{"compound": "FeCoRh2", "space_group": "#123", "method": "r2SCAN meta-GGA", "formation enthalpy [eV per atom]": -0.12}
{"compound": "NaTlCa2Cl6", "space_group": "#146", "method": "r2SCAN+rVV10", "formation enthalpy [eV per atom]": -2.33}